DFT results

Sb2TeSe2 (space group R3m); optB86b-vdW; energy of formation -0.2 eV per atom
CaAgTeF (space group P4/nmm); r2SCAN+rVV10; energy of formation -2.1 eV per atom
SrGaN (space group P4/nmm); rev-vdW-DF2; energy of formation -0.7 eV per atom
Be7SiN6 (space group R-3m), ISPIN = 1; r²SCAN; energy of formation -1.2 eV per atom
NaZnP (space group P4/nmm); vdW-DF3-opt2; energy of formation -0.4 eV per atom
YP12I3 (space group P21/m); r2SCAN+rVV10; energy of formation -0.4 eV per atom
RbNaSO4 (space group Cm); r2SCAN+rVV10; energy of formation -2.0 eV per atom
LiPt2S3 (space group P63mc); r2SCAN+rVV10; energy of formation -0.7 eV per atom
Zr2Te4O11Cl2 (space group P-1); r2SCAN+rVV10; energy of formation -2.0 eV per atom
NaTCM (space group P-1); r²SCAN; energy of formation 0.1 eV per atom
matlockite-type barium bromide fluoride; r²SCAN; energy of formation -3.4 eV per atom
L-Mg2NF; HSE06; energy of formation -1.9 eV per atom
Rb2TlBiF6 (space group R3); r2SCAN+rVV10; energy of formation -2.6 eV per atom
Cs2PbSe2 (space group Pm); r²SCAN; energy of formation -1.0 eV per atom
Na2TiMo3O12 (space group R3); r²SCAN; energy of formation -2.3 eV per atom
Ba6InN2 (space group P-6m2); r²SCAN; energy of formation -0.5 eV per atom